According to rev-vdW-DF2, WOF2 adsorbed on the Si-terminated (112) surface of tetragonal WSi2 (remark: some starts fell apart, so it may be short-lived) has a nearest-neighbour W_ads–Si_surf distance of 2.52 Å, a shortest adsorbate-surface W-W bond length of 3.25 Å, a nearest-neighbour O_ads–Si_surf distance of 1.67 Å, a nearest-neighbour O_ads–W_surf distance of 2.29 Å, a W–F bond length in the adsorbate of 1.92 Å and a W–O bond length in the adsorbate of 2.09 Å.